DFT results

We ran HSE06 hybrid DFT on a vanadium-on-Si substitution in beta-Si3N4 [P63/m] (charge 0, spin 1/2, about Cs symmetry, nucleus: N with 2 Si at 1.71 to 1.72 Å and 1 V at 1.84 Å, 1.84 Å from the atom with the most spin, mean of 3 alike) and found that its l = 1 component of the spin population in the atom's PAW sphere is -0.021 electrons.
We ran r2SCAN meta-GGA on an interstitial He atom in RuSi [Pm-3m] (He dissolved from He gas into its most stable position, adjacent to 1 Si and 1 Ru) (remark: not checked against measurements) and found that its dissolution energy neglecting zero-point vibrations is 6.10 eV and its solution energy E_sol including zero-point energy is 6.23 eV.